{"formula": "MnSO3·3H2O", "sg": "P21/c, #14", "xc": "r2SCAN+U+rVV10", "electrons per atom (filled shells, O 2p)": 5.0, "band centre from the valence band top (filled shells, O 2p) [eV]": -4.56}
{"formula": "TmMnGe", "sg": "Pnma", "xc": "DFT (r2SCAN)", "electrons per atom (filled shells, Tm 5d)": 2.2, "band centre from the Fermi level (filled shells, Tm 5d) [eV]": -2.50, "electrons per atom (filled shells, Mn 3d)": 5.5, "band centre from the Fermi level (filled shells, Mn 3d) [eV]": -3.17, "electrons per atom (filled shells, Ge 4s)": 1.4, "band centre from the Fermi level (filled shells, Ge 4s) [eV]": -9.15}
{"formula": "Ni6Ca2P3", "sg": "P-62m, #189", "xc": "DFT (r2SCAN)", "electrons per atom (filled shells, Ni 3d)": 8.9, "band centre from the Fermi level (filled shells, Ni 3d) [eV]": -1.97, "electrons per atom (filled shells, P 3p)": 4.1, "band centre from the Fermi level (filled shells, P 3p) [eV]": -4.46}
{"formula": "ThBi2O4Se", "sg": "P4/mmm, #123", "xc": "DFT (r2SCAN)", "electrons per atom (filled shells, Th 5f)": 0.6, "band centre from the valence band top (filled shells, Th 5f) [eV]": -3.05, "electrons per atom (filled shells, O 2p)": 4.8, "band centre from the valence band top (filled shells, O 2p) [eV]": -3.52, "electrons per atom (filled shells, Se 4p)": 4.8, "band centre from the valence band top (filled shells, Se 4p) [eV]": -1.18}
{"formula": "AgYBaSe3", "sg": "P21/m, #11", "xc": "r2SCAN+rVV10", "electrons per atom (filled shells, Ag 4d)": 9.8, "band centre from the valence band top (filled shells, Ag 4d) [eV]": -3.93, "electrons per atom (filled shells, Ba 5p)": 6.0, "band centre from the valence band top (filled shells, Ba 5p) [eV]": -12.93, "electrons per atom (filled shells, Y 4d)": 1.8, "electrons per atom (filled shells, Se 4p)": 5.0}
{"formula": "LaCu2Sb2O4Se2", "sg": "I4/mmm", "xc": "r2SCAN+rVV10", "electrons per atom (filled shells, La 5d)": 1.1, "band centre from the Fermi level (filled shells, La 5d) [eV]": -4.88, "electrons per atom (filled shells, La 4f)": 0.2, "band centre from the Fermi level (filled shells, La 4f) [eV]": -3.59, "electrons per atom (filled shells, Cu 3d)": 9.7, "band centre from the Fermi level (filled shells, Cu 3d) [eV]": -2.46}
{"formula": "ZnRh5Mg2B2", "sg": "P4/mbm, #127", "xc": "DFT (r2SCAN)", "electrons per atom (filled shells, Rh 4d)": 8.5, "band centre from the Fermi level (filled shells, Rh 4d) [eV]": -2.67, "electrons per atom (filled shells, Zn 3d)": 9.9, "band centre from the Fermi level (filled shells, Zn 3d) [eV]": -6.99, "electrons per atom (filled shells, B 2p)": 2.5, "band centre from the Fermi level (filled shells, B 2p) [eV]": -4.52}
{"formula": "BePt2Lu", "sg": "Cmcm, #63", "xc": "DFT (r2SCAN)", "electrons per atom (filled shells, Lu 5d)": 1.9, "band centre from the Fermi level (filled shells, Lu 5d) [eV]": -3.41, "electrons per atom (filled shells, Lu 4f)": 14, "band centre from the Fermi level (filled shells, Lu 4f) [eV]": -5.14, "electrons per atom (filled shells, Pt 5d)": 8.9, "band centre from the Fermi level (filled shells, Pt 5d) [eV]": -3.78}
{"formula": "LiOsO2F2", "sg": "P21/c", "xc": "DFT (r2SCAN)", "electrons per atom (filled shells, Os 5d)": 5.3, "band centre from the valence band top (filled shells, Os 5d) [eV]": -4.56, "electrons per atom (filled shells, O 2p)": 4.8, "band centre from the valence band top (filled shells, O 2p) [eV]": -4.71, "electrons per atom (filled shells, F 2p)": 5.7, "band centre from the valence band top (filled shells, F 2p) [eV]": -5.03}
{"formula": "GaZn2AgSc4", "sg": "R-3m, #166", "xc": "DFT (r2SCAN)", "electrons per atom (filled shells, Ga 4s)": 1.3, "band centre from the Fermi level (filled shells, Ga 4s) [eV]": -6.61, "electrons per atom (filled shells, Ga 4p)": 3.0, "band centre from the Fermi level (filled shells, Ga 4p) [eV]": -2.30}
{"formula": "NbMnBiO5", "sg": "P-1, #2", "xc": "r2SCAN+U", "electrons per atom (filled shells, Bi 6s)": 1.7, "band centre from the valence band top (filled shells, Bi 6s) [eV]": -9.11, "electrons per atom (filled shells, Bi 6p)": 1.4, "band centre from the valence band top (filled shells, Bi 6p) [eV]": -4.40, "electrons per atom (filled shells, Mn 3d)": 5.1, "band centre from the valence band top (filled shells, Mn 3d) [eV]": -2.21}
{"formula": "Cs2ThP2O8", "sg": "I41/amd, #141", "xc": "DFT (r2SCAN)", "electrons per atom (filled shells, Cs 5p)": 5.9, "band centre from the valence band top (filled shells, Cs 5p) [eV]": -6.39, "electrons per atom (filled shells, Th 6d)": 1.4, "band centre from the valence band top (filled shells, Th 6d) [eV]": -3.46, "electrons per atom (filled shells, Th 5f)": 0.6, "band centre from the valence band top (filled shells, Th 5f) [eV]": -2.17}
{"formula": "SnGaRh2", "sg": "P4/mmm, #123", "xc": "DFT (r2SCAN)", "electrons per atom (filled shells, Sn 5s)": 1.3, "band centre from the Fermi level (filled shells, Sn 5s) [eV]": -8.75, "electrons per atom (filled shells, Sn 5p)": 2.5, "band centre from the Fermi level (filled shells, Sn 5p) [eV]": -4.94}
{"formula": "FeSbS", "sg": "Pbca", "xc": "DFT (r2SCAN)", "electrons per atom (filled shells, S 3p)": 4.4, "band centre from the valence band top (filled shells, S 3p) [eV]": -4.87}
{"formula": "Bi2Pd9Sc", "sg": "P4/mmm, #123", "xc": "DFT (r2SCAN)", "electrons per atom (filled shells, Sc 3d)": 1.6, "band centre from the Fermi level (filled shells, Sc 3d) [eV]": -2.92, "electrons per atom (filled shells, Pd 4d)": 9.3, "band centre from the Fermi level (filled shells, Pd 4d) [eV]": -2.98, "electrons per atom (filled shells, Bi 6s)": 1.7, "band centre from the Fermi level (filled shells, Bi 6s) [eV]": -11.52}
{"formula": "N3H10PO2S", "sg": "P-1, #2", "xc": "r2SCAN+rVV10", "electrons per atom (filled shells, H 1s)": 0.5, "band centre from the valence band top (filled shells, H 1s) [eV]": -7.80, "electrons per atom (filled shells, S 3p)": 4.8, "band centre from the valence band top (filled shells, S 3p) [eV]": -0.97}